Computed values

Within DFT-r2SCAN, SrRu2Si2 (I4/mmm) is found to have a resistivity times mean free path, ρλ (along c) of 33.45 10⁻¹⁶ Ω m².

HgZn₅Te₆ (C222, orthorhombic) was studied in DFT-r2SCAN, where its lowest optical phonon at the zone centre (negative if imaginary) equals 33.92 cm⁻¹, its mean lattice thermal conductivity at 300 K equals 3.719 W/(m K) and its mean lattice thermal conductivity at 300 K with a single isotope of each element equals 3.781 W/(m K).

Within r2SCAN+D3(BJ), Ca₅Ga (P4/mmm, tetragonal) is found to have a density of states within about 0.2 eV of the Fermi level of 0.888 states/eV per atom.

Within BLYP, RhPtZnIn (Pmmm, orthorhombic) is found to have an energy of formation of -0.4 eV per atom.